{"formula": "bond scission of adsorbed WO(OH) that gives WO* and OH* on Si-terminated WSi2(112) with the tetragonal crystal structure", "xc": "RPBE//rev-vdW-DF2", "remark": "this method puts whole depositions too far uphill", "energy of reaction with all species adsorbed separately [eV]": -0.47}
{"formula": "gaseous W(OMe)", "case": "name: methoxotungsten", "xc": "ωB97M-V without VV10//ωB97X-D3(BJ)", "remark": "not checked against measurements; a ground state's spin is unsure", "α_iso (static, electronic) [Å3]": 13.1}